Calculated properties

Calculations on MoCl5 adsorbed on a full inhibitor layer of (dimethylamino)trimethylsilane (bound by SiMe3(NMe2) + H* → SiC3H9* + C2H7N; 2.7 per nm²) on amorphous WO3 with 4.1 OH per nm² (a model of tungsten's native oxide) (1.46 nm² cell) with transition-state theory on HSE06-D3(BJ)//r²SCAN+rVV10 (remark: not checked against measurements; one patch of a glass that a learned potential made; with estimated vibrations) yield a log10 of the rate constant for non-dissociative desorption in s⁻¹ at 250 °C of 11.8 and a log10 of the rate constant for non-dissociative desorption in s⁻¹ at 400 °C of 12.9. With RPBE on rescaled r²SCAN geometries, we obtain for a free-standing 1.72 nm diameter [001] nanowire of CuAl2 (I4/mcm) (78 atoms per repeat, as Al52Cu26, 300 K, current along the wire) (remark: not checked against measurements; the k-mesh may miscount a channel) a ballistic quantum conductance at ΔEF = -0.2 eV of 15.9 G₀, a ballistic quantum conductance at ΔEF = -0.1 eV of 12.4 G₀, a ballistic quantum conductance at ΔEF = +0.1 eV of 11.6 G₀ and a ballistic quantum conductance at ΔEF = +0.2 eV of 14.7 G₀. Calculations on a free-standing 1.79 nm thick (100) film of NiSi (Pnma) (28 atomic layers, both faces Si-terminated and cut 0.87 Å above the next Ni layer, 300 K, current along [001]) with r²SCAN (remark: not checked against measurements) yield a width-normalised ballistic conductance for a chemical potential shift of -0.2 eV of 6.80 G₀/nm, a width-normalised ballistic conductance for a chemical potential shift of -0.1 eV of 8.05 G₀/nm, a width-normalised ballistic conductance for a chemical potential shift of +0.1 eV of 8.47 G₀/nm and a width-normalised ballistic conductance for a chemical potential shift of +0.2 eV of 7.75 G₀/nm. With r²SCAN+rVV10 on r²SCAN geometries, we obtain for interstitially incorporated Cd in amorphous Al2O3 (charge 0, mean over cells' lowest sites) (remark: not checked against measurements; a learned potential made the glass) a solution energy relative to bulk Cd of 1.90 eV and a solution energy referenced to the isolated Cd atom of 0.57 eV. Calculations on the second transition state in the aqueous cleavage of the Si-O bond of Si(OH)-O at a corner of the prism Si6O9, on the edge between its two triangles, whose other corners bear H (a cluster model of SiO2) by water (3 further explicit waters, in pure water, associative path; at this point: 2 H transfers) with B3LYP-D4/C-PCM yield a Si-O bond distance (bond to the leaving group) of 1.684 angstrom and an imaginary-mode frequency νi (magnitude) of 613 cm-1. With scalar-relativistic r²SCAN, we obtain for an isolated H⁰–Ti⁰ atom pair (lowest electronic state found, spin-unrestricted) a ⟨S**2⟩ at r = 0.6 Å of 3.75, a ⟨S**2⟩ at r = 0.7 Å of 1.13, a ⟨S**2⟩ at r = 0.8 Å of 1.20, a ⟨S**2⟩ at r = 0.9 Å of 3.76, a ⟨S**2⟩ at r = 1 Å of 3.76 and a ⟨S**2⟩ at r = 1.1 Å of 3.76. With r²SCAN+rVV10, we obtain for a gain peak (mostly the symmetric C-H stretch of CH3 bonded to Si) in the infrared difference spectrum (after less before, reacting groups only, field normal to the surface, 20 cm-1 line width) of the step SiMe3Cl → SiMe3* + Cl* on clean p(2×2)-reconstructed Si(100) surface with asymmetric dimers (1.2 nm² cell) (remark: the product may have lower forms) a vibrational frequency in the harmonic approximation of 3007 cm-1. With HSE06 on r²SCAN+rVV10 geometries, we obtain for monoclinic P21/c HfO2 with 3.12% cation-site Mg doping and 1.56% of O sites vacant for charge compensation (clamped to the polar phase's (111) plane at 0% biaxial strain, in its own lowest orientation, one quasi-random Hf31MgO63 cell) (remark: not checked against measurements; the monoclinic phase is strongly distorted) a calculated E_gap (counting any defect levels) of 5.61 eV. Calculations on the aqueous cleavage of the Si-H bond of Si(GeH3)(OH)2-H (a cluster model of SiGe) by water (3 further explicit waters, in pure water, associative path) with LC-ωPBE-D3(BJ)/SMD//B3LYP-D4 (remark: this method missed its lab check) yield a ΔG of the reactant complex vs. separated reactants (25 °C) of 9.4 kJ/mol, a G(adduct intermediate) − G(separated reactants) at 25 °C of 94.4 kJ/mol, a ΔG‡ of TS2 (Si–H scission with H transfer, 25 °C) measured from the separated reactants of 101.3 kJ/mol and a relative free energy of the product complex (PC) at 25 °C, with the sum of the isolated reactants set to zero of -64.7 kJ/mol. Calculations on gaseous CHF2 (name: difluoromethyl radical) with binary-encounter-Bethe (BEB) theory on Hartree-Fock orbitals with an ωB97M-V threshold (remark: not checked against measurements) yield a total ionisation cross section σ_ion for 10 eV electrons of 0.00269 Å², a total ionisation cross section σ_ion for 12 eV electrons of 0.0931 Å², a total ionisation cross section σ_ion for 15 eV electrons of 0.223 Å², a total ionisation cross section σ_ion for 20 eV electrons of 0.533 Å², a total ionisation cross section σ_ion for 30 eV electrons of 1.65 Å² and a total ionisation cross section σ_ion for 50 eV electrons of 3.02 Å². With ωB97M-V//ωB97X-D3(BJ), we obtain for InI⁺ formation from gas-phase InClI (e⁻ + InClI → InI⁺ + Cl + 2e⁻) (remark: not checked against measurements) a thermodynamic energy threshold E_thr at 0 K of 10.80 eV. With HSE06//r²SCAN+rVV10, we obtain for the removal of one surface atom as ZnF2(g) on surface obtained from bare a-InGaZnO4 by exchanging 1.7 O per nm² for 2 F apiece (1.16 nm² cell) (remark: not checked against measurements; an upper bound; one patch of a glass that a learned potential made) an E_removal (easiest site found, any ligands from the surface) of 3.50 eV. With PBEsol, we obtain for tetragonal (P42/nmc) Hf0.5Zr0.5O2 with Ba on 3.12% of the cation sites and compensating vacancies on 1.56% of the O sites (clamped to the polar phase's (111) plane at +3% biaxial strain, in its own lowest orientation, one quasi-random Zr16Hf15BaO63 cell) (remark: not checked against measurements; the tetragonal cell is distorted, and is tetragonal only on average) a one third of the trace of the optical dielectric tensor of 5.28. With harmonic transition-state theory on RPBE//rev-vdW-DF2, we obtain for the decomposition of surface-bound CHCHC(O)CCHC to surface-bound CCHC(O)CCHC and hydrogen adatom on Mo(110) a log10 k_fwd (s⁻¹) at 200 °C of 4.7, a log10 k_fwd (s⁻¹) at 300 °C of 6.2, a log10 k_fwd (s⁻¹) at 400 °C of 7.2 and a log10 kb (s⁻¹ per site, unit coverages) at 300 °C of 2.4. With B3LYP-D4/C-PCM with no outer waters, we obtain for the solute C3H4N2 in liquid H2O (singlet, protonated at ring N; ligand, in any protonation state: pyrazole) a N–H distance for the bond involving the most positive hydrogen atom of 1.018 angstrom and a zero-point energy (ZPE) of 186.8 kJ/mol. Calculations on a top Al atom (originally bonded to 3 O) carrying 3 Cl and 1 TMEDA (the surface has 3 H on its O atoms; TMEDA = tetramethylethylenediamine) on α-Al2O3 (0001), clean surface (1.37 nm² cell) with r²SCAN+rVV10 (remark: a state may be metastable) yield an Al Bader charge of 2.48 e, a combined Bader charge of the ligands of -2.45 e, an outward displacement Δz of the aluminum atom of 3.56 angstrom and a number of bonds anchoring the aluminum atom to the surface that remain of 0.0.